{"compound": "wurtz-stannite copper zinc silicon sulfide", "system": "[001] axis strained uniaxially by +2.25%", "measured": "unstrained Cu2ZnSiS4 (wurtz-stannite, Pmn21): band gap 3.1 eV (indirect, E parallel to c, extrapolated to 0 K)", "method": "GW (G0W0 from r2SCAN)", "theoretical energy gap [eV]": 2.21}
{"compound": "GeMo3C3Sn", "space_group": "Amm2", "method": "PBEsol", "remark": "without LO-TO splitting", "top zone-centre optical mode [cm-1]": 702}
{"compound": "ZrAg5", "space_group": "P4/mmm", "method": "r2SCAN", "bulk resistivity at room temperature [μΩ·cm]": 19.5}
{"compound": "ordered TiIn0.5Al0.5", "space_group": "I-4m2", "method": "r2SCAN", "bulk resistivity at room temperature [μΩ·cm]": 33.7}
{"compound": "BaCuZnAs2", "space_group": "I-4m2", "method": "LDA", "D(E) averaged from about 0.2 eV below to about 0.2 eV above EF [states/eV per atom]": 0.402}
{"compound": "Rh3CuGa2", "space_group": "P-3m1", "method": "PET-OMat-S (machine-learned potential)", "V/N [Å³ per atom]": 13.6}
{"compound": "Zn2SnTe2Se2", "space_group": "P2", "method": "HSE06", "theoretical minimum direct energy gap [eV]": 0.665}
{"compound": "Cu2IrMg", "space_group": "P4/mmm", "method": "PBEsol", "bulk modulus B0 [GPa]": 164}
{"compound": "CsPdO6I", "space_group": "P312", "method": "LDA", "V/N [Å³ per atom]": 16.7}
{"compound": "orthorhombic potassium niobate", "system": "+2.4% biaxial strain in (001), no Poisson relaxation", "method": "WC", "theoretical energy gap [eV]": 1.80}
{"compound": "HfZrTi2Ni4Ge4", "space_group": "Pm", "system": "sheared by +2.25% between the [010] and [001] axes", "method": "N12-SX", "theoretical minimum direct energy gap [eV]": 0.747}
{"compound": "V2GaC", "space_group": "R-3m", "method": "RPA@r2SCAN", "E_f [eV atom⁻¹]": -0.48}
{"compound": "SrPt2Ga3", "space_group": "P6/mmm", "method": "SevenNet-l3i5 (machine-learned potential)", "V/N [Å³ per atom]": 19.7}
{"compound": "HfRu2Sb2", "space_group": "I4/mmm", "method": "MS-PBEl", "E_f [eV atom⁻¹]": 0.05}
{"compound": "half-Heusler NbRuSb", "space_group": "F-43m", "system": "-3.6% biaxial strain in (001), no Poisson relaxation", "method": "HSE06", "theoretical energy gap [eV]": 0.87}
{"compound": "MnAl4", "space_group": "Im-3m", "measured": "MnAl4 (phase not stated): formation enthalpy -20.6 kcal/mol, or -0.179 eV/atom (298 K)", "method": "HSE06", "E_f [eV atom⁻¹]": 0.12}